Computed values

Ca3O2(SO4) in Cmc21
functional: r2SCAN meta-GGA
electron mass (along c): 0.48 m_e
electron mass (along a): 0.60 m_e
electron mass (along b): 0.60 m_e